First-principles data

Al6Se7 [P21/m] (on the lattice of In6Se7) was studied in PBE, where its mean distance to the nearest neighbour equals 2.524 Å and its mean distance from the Al site to its first shell of neighbours equals 2.827 Å. Li2GeO3 [No. 36] (under biaxial strain of -2.4% in the (001) plane, other dimensions fixed) was studied in PBEsol, where its mean distance to the nearest neighbour equals 1.789 Å, its shortest distance from Li to its first shell of neighbours equals 1.883 Å and its longest distance from Li to its first shell of neighbours equals 2.053 Å. GaAl2B3N6 [P3m1] (+1.5% shear strain between [11-20] and [1-100]) was studied in r2SCAN, where its mean distance to the nearest neighbour equals 1.654 Å, its shortest distance from Al to its first shell of neighbours equals 1.799 Å and its longest distance from Al to its first shell of neighbours equals 1.879 Å. Within LDA, Hf2Zr2TiN5 [I4mm] (+3.6% shear strain between [001] and [110]) is found to have a mean distance to the nearest neighbour of 2.176 Å, a shortest distance from Zr to its first shell of neighbours of 2.163 Å and a longest distance from Zr to its first shell of neighbours of 2.307 Å.